formula  space group  functional  first-neighbor distance r(Mo–O) [Å]  first-neighbor distance r(Zr–O) [Å]  first-neighbor distance r(Ce–O) [Å]
MoZr₂CeO₈  Cmmm  r2SCAN+U  2.05  2.08  2.20